First-principles data

| Compound | Space group | System | Functional | Remark | Result |
|---|---|---|---|---|---|
| α-cristobalite SiO₂(101) slab with 4.9 single Si–OH groups per square nanometer of surface | - | reaction O-W(NtBu)2(NMe2)* + H2O2 → O-W(NtBu)2(OOH)* + HNMe2 (co-reactant's ligand exchange; following O-H* + W(NtBu)2(NMe2)2 → O-W(NtBu)2(NMe2)* + HNMe2; the grafted W is bonded to one O of the surface), A_cell = 1.63 nm² | rev-vdW-DF2//r2SCAN+rVV10 | not checked against measurements | adsorption energy before reaction (negative if bound) -0.73 eV; reaction energy (from the separated reactants to the separated products) 0.00 eV; reaction energy (from the separated reactants to the separated products, at the best site found) -0.17 eV; reaction energy (from the separated reactants to the adsorbed products, before desorption) -0.96 eV; desorption energy of the gaseous product 0.96 eV |
| N1 Ta1 | Fm3̄m, No. 225 | free-standing (111) nanofilm (thickness 1.91 nm), 15 atomic layers, Ta-terminated on both sides, T = 300 K, transport along [101̄] | DFT (r2SCAN) | not checked against measurements | ballistic conductance per width (Fermi level shifted by -0.2 eV) 21.1 G₀/nm; ballistic conductance per width (Fermi level shifted by -0.1 eV) 22.3 G₀/nm; ballistic conductance per width (Fermi level shifted by +0.1 eV) 24.3 G₀/nm; ballistic conductance per width (Fermi level shifted by +0.2 eV) 24.7 G₀/nm |